In2CO (P4/mmm), +2% (001) biaxial strain by DFT-PBE -> cell volume per atom 14.1 Å^3/atom
Li7HfO6 (R3) by SevenNet-0 (machine-learned potential) -> E_form -2.15 eV per atom
V6CoCu (P-6m2) by MACE-MPA-0 (machine-learned potential) -> cell volume per atom 12.9 Å^3/atom
RuCo (Cmmm) by DFT-PBE -> E_form 0.38 eV per atom
CuSbCl2I2 (P3m1), under 3 GPa by PBE+D3(BJ) -> cell volume per atom 25.4 Å^3/atom
ordered AlSe0.5S0.5, freestanding sheet, biaxially strained in plane by +1.5% by DFT-HSE06 -> calculated bandgap 2.80 eV
ordered In0.5Ga0.5S (P3m1), in the unit cell of InGaSe2 by r2SCAN+D3(BJ) -> mean NN distance 2.479 Å, average of the 3 shortest interatomic distances from the S site 2.479 Å
Cd6S5Te (P3m1), -1.5% biaxial strain in the (0001) plane by MACE-MPA-0 (machine-learned potential) -> strain energy 3.043 meV per atom, mean biaxial stress (tension positive) -1.178 GPa
In2Ga2AlSb5 (C222) by DFT (LDA) (remark: doubtful: it includes the strain energy of another functional's geometry) -> ΔE vs. C2 order 0.636 meV per atom
Ba2OI2 (Ibam) by DFT (LDA) -> minimum optical phonon frequency ω_min at the Γ point (imaginary modes negative) 52.03 cm⁻¹
lanthanum(III) fluoride (Pnma), -0.5% strain applied along the [100] axis by DFT-PBE (remark: without LO-TO splitting) -> ω_max(Γ) 432 cm⁻¹
Th3Al2 (P4/mbm) by DFT-PBEsol -> C33 83.64 GPa, C44 52.86 GPa, ν (Hill average) 0.275, speed of sound (longitudinal, polycrystalline) 3.567 km/s, aggregate shear-wave velocity VS 1.988 km/s, ΘD (elastic) 221.4 K
Ge2Al2Te5 (P-3m1) by rev-vdW-DF2 -> lattice parameter a 4.100 Å, cell parameter along the c axis 16.80 Å, theoretical density 5.685 g/cm^3, mean NN distance 2.859 Å, distance from aluminum to the closest atom in its first coordination shell 2.733 Å, distance from aluminum to the furthest atom in its first coordination sphere 3.001 Å
WMo3S8 (Pmm2), -2% biaxial strain in the (010) plane by PBE+D3(BJ) -> reciprocal of the direction-averaged inverse hole effective mass 0.807 mₑ, strain energy 13.57 meV per atom, mean biaxial stress (tension positive) -6.240 GPa
GaSb (P4/mmm) by DFT-PBE -> cell volume per atom 24.4 Å^3/atom
cubic perovskite SrTaO3 (Pm-3m) by MACE-MPA-0 (machine-learned potential) -> isotropic shear modulus μ (Hill approximation) 71.36 GPa, Young's modulus (Voigt–Reuss–Hill average) 189.4 GPa, C11 348.5 GPa, C12 99.89 GPa, C44 48.35 GPa, ν (Hill average) 0.327
Ti3W3Al2C4 (P3m1) by MACE-MPA-0 (machine-learned potential) -> minimum optical phonon frequency ω_min at the Γ point (imaginary modes negative) 55.83 cm⁻¹
ordered PtGe0.25Si0.75 (P2_1) by DFT-r2SCAN -> electronic density of states near the Fermi level (within about 0.4 eV) 0.254 states/eV per atom
PrCrNbO6 (C2) by PBE+U -> cell volume per atom 13.1 Å^3/atom
Ge2SiN4 (Cc) by PBE0@PBE -> calculated bandgap 4.85 eV
plumbous chloride (Fm-3m), +1.5% strain applied along the [110] axis by DFT-PBE -> strain energy 0.424 meV per atom, uniaxial stress (tension positive) 0.350 GPa
lithium cesium chromate (F-43m) by DFT-PBE -> conduction-band effective mass 3.52 mₑ
scheelite-type LuVO4 (I41/a) by DFT-PBEsol -> static dielectric constant 16.6
Mg14CuMnO16 (P4/mmm), -0.8% biaxial strain in the (001) plane by rVV10 (remark: doubtful) -> total magnetic moment per atom 0.14 μ_B/atom